Crystal  Symmetry  Case  Method  Remark  Result
CaCl$_{2}$O$_{2}$Pb$_{2}$  -  antimony at the lead position in a sheet, 1 in every 10 substituted  r2SCAN  doubtful  ionization energy 4.32 eV
tetragonal Al$_{6}$ScTi  P4/mmm  -  r2SCAN  -  lattice constant a 4.022 Å; lattice constant c 8.033 Å
BaAuIn2Si  I4mm  (100) surface, 4.6 Å film  PET-MAD-S 1.6 (machine-learned potential)  -  surface energy 0.74 J/m2
tetragonal Al$_{2}$SSi(110)  I$\bar{4}$2d  15.7 Å thick  WC  doubtful: it includes the strain energy of another functional's geometry  surface energy 0.81 J/m2
CuAl2-type NiTa$_{2}$  I4/mcm  -  HSE06  -  density of states within about 0.4 eV of the Fermi level 0.664 states/eV per atom; shear modulus (Hill average) 96.95 GPa; Young's modulus (Hill average) 255.4 GPa; elastic constant C11 351.2 GPa; elastic constant C12 212.8 GPa; elastic constant C13 136.2 GPa
rhombohedral AgPd$_{2}$Sn$_{4}$(10$\bar{1}$1)  R$\bar{3}$m  11.2 Å thick  HISS  -  computed band gap 0.00 eV
cubic AgF$_{6}$NiRb$_{2}$(110)  Fm$\bar{3}$m  5.9 Å thick  PBEsol  -  ionization energy 5.82 eV
tetragonal AsO$_{8}$VY$_{2}$  I$\bar{4}$m2  -  LDA+U  -  volume 12.8 Å³/atom
4H-CGe  -  neutral vacant germanium site (site 2 of 2), simulation box of 32 atoms  r2SCAN  doubtful  net spin moment of the cell 0.000 μB
monoclinic AgCNO  P2$_{1}$/m  neutral antisite carbon on the nitrogen sublattice, simulation box of 32 atoms  HSE06+D3(BJ)  -  computed widest gap near the Fermi level 1.806 eV; computed gap between filled and empty levels 1.409 eV; net spin moment of the cell 1 μB; largest spin moment on one atom 0.289 μB
orthorhombic CaIn$_{2}$O$_{4}$  Cmcm  fluorine at the oxygen position (next to 2 Ca and 3 In), 1 in every 16 substituted  r2SCAN  -  lattice constant a 3.228 Å; lattice constant b 10.65 Å; lattice constant c 10.52 Å; mean distance from the doped site to its 5 nearest neighbours 2.426 Å; change in volume per atom 2.229 %
YNpH4  P4/mmm  -  HSE06  doubtful: the cells may be in different spin or electronic states, so their differences needn't come from the stated change  net moment 0.63 μB/atom